* ScGe₂SbS₅ (space group P3m1): rVV10 volume 22.2 Å³ per atom